Q: What does hybrid DFT (HSE06) give for the (100) surface of HgP2 in Pna21 (14.7 Å film)?
A: The mean distance to the closest neighbouring atom is 2.284 Å, the distance between the top and bottom atomic planes of the slab is 12.61 Å and the smallest interatomic separation is 2.169 Å.

Q: What does SG4 give for the (100) surface of Pd7In in I4/mmm (7.8 Å film)?
A: The calculated E_gap is 0.00 eV.